- Li4ScIn3Te8 in C2/m, No. 12: DFT (PBEsol) volume 26.1 Å^3/atom
- Y3CuZnAg in I4/mmm: DFT (PBEsol) volume 21.7 Å^3/atom
- Cr12Ga2Sn in I4/m, No. 87: hybrid DFT (HSE06) volume 12.0 Å^3/atom
- Ag4Al in I4/m: EAM (force field) volume 16.9 Å^3/atom
- VFeGa in I4mm: DFT (r2SCAN) volume 12.2 Å^3/atom
- ordered Zn0.25Cd0.25Hg0.5S0.75Se0.25 in Pm, No. 6: hybrid DFT (HSE06) volume 25.0 Å^3/atom
- Co2ZnAl3 in P4/mmm: PET-OMat-S (machine-learned potential) volume 12.9 Å^3/atom
- ordered MoSe0.5Te1.5 in Pm, No. 6: r2SCAN+D3(BJ) volume 24.9 Å^3/atom